DFT results

When a substitutional Pb impurity at the Al site (PbAl) in FeAlSi [I4mm, no. 107] (substitution level 1/9) is calculated with GGA-PBEsol, the unit-cell edge length a is 3.066 Å, the cell parameter along the c axis is 8.012 Å, the mean dopant–neighbour distance over the 10 closest atoms is 2.695 Å and the relative change in volume per atom is 4.756 %.